Calculated properties

## V5O6 (C2/m)
r2SCAN+U results
largest atomic moment: 2.10 μB
magnetisation: 0.00 T
lead of parallel spins over the best other order: -234.6 meV per magnetic atom

## trigonal sodium uranium chloride (NaU<sub>2</sub>Cl<sub>6</sub>) (P-3, trigonal)
r2SCAN+U results
remark: the magnetic order is undecided
largest atomic moment: 3.15 μB
magnetisation: 0.37 T
size of the spin polarisation at Fermi level: 100 %
lead of parallel spins over the best other order: 3 meV per magnetic atom

## orthorhombic lithium silver manganese sulfide (LiAgMnS<sub>2</sub>) (I2<sub>1</sub>2<sub>1</sub>2<sub>1</sub>, orthorhombic)
BEEF-vdW results
largest atomic moment: 4.01 μB
magnetisation: 0.00 T
lead of parallel spins over the best other order: -150 meV per magnetic atom

## monoclinic manganese palladium fluoride (MnPd<sub>2</sub>F<sub>6</sub>) (P2, monoclinic)
r2SCAN+U results
largest atomic moment: 4.15 μB
magnetisation: 0.10 T
lead of parallel spins over the best other order: -83 meV per magnetic atom